First-principles data

Q: What does r2SCAN meta-GGA give for the neutral Pt_Sb defect in cubic PtMgLiSb (F-43m) (32 atoms per supercell)?
A: The average outward displacement of the defect's nearest neighbors is -0.024 Å and the greatest distance moved by any host atom is 0.167 Å.

Q: What does r2SCAN+D3(BJ) give for the (0 1 0) surface plane of orthorhombic Hf2O (Pnnm) (film thickness 8.5 Å)?
A: The density of states N(E) averaged over approximately EF ± 0.2 eV is 0.916 states/eV per atom.

Task: estimate the r2SCAN+D3(BJ)-ATM result for the neutral Ca_Al defect (5-fold site) in tetragonal Al3Zn4MgCa2 (P-4m2) (30-atom supercell, referenced to the pure elements).
Answer: formation energy 1.25 eV

Task: estimate the DFT (PBEsol) result for trigonal RhTaBaO6 (P312).
Answer: compression modulus 95 GPa

Q: What does r2SCAN+SOC give for the (1 0 1) surface plane of tetragonal Al2Ir3Mo (P4/mmm) (film thickness 13.8 Å)?
A: The E_surf is 2.78 J/m2.

Q: What does r2SCAN meta-GGA give for a slab model of the (100) surface of TiZrAs (approximately 8 Å thick, with V on the outermost Ti sites) (remark: doubtful)?
A: The total magnetic moment per atom is 0.43 μ_B/atom.

Q: What does r2SCAN meta-GGA give for orthorhombic SnIn3Cu4 (Pmm2)?
A: The unit cell dimension a is 3.515 Å, the lattice constant b is 4.122 Å and the lattice parameter c is 9.725 Å.

Task: estimate the HSE06 hybrid DFT result for the (1 1 0) surface plane of tetragonal Sc3Se (I-4) (film thickness 7.8 Å).
Answer: theoretical energy band gap 0.00 eV

Task: estimate the PET-OMat-S (machine-learned potential) result for the neutral Sb_P defect (site 3 of 4) in monoclinic Al3Ga3P4Sb2 (Cm) (36-atom supercell, referenced to the pure elements).
Answer: formation energy 0.86 eV

Task: estimate the DFT-LDA result for the As_Se defect (site 4 of 4) in hexagonal AlSe (P63mc) (substitution level 1/24) (remark: doubtful).
Answer: net magnetic moment of the simulation cell (spin only) 0.000 μ_B and maximum atom-resolved spin moment 0.000 μ_B

Task: estimate the r2SCAN+rVV10 result for orthorhombic Ni3Ru3Co (Imm2).
Answer: total magnetic moment per atom 0.63 μ_B/atom

Task: estimate the SCAN+rVV10 result for orthorhombic ordered Hf2TiSi0.5Ge1.5 (Amm2).
Answer: enthalpy of formation -0.79 eV/atom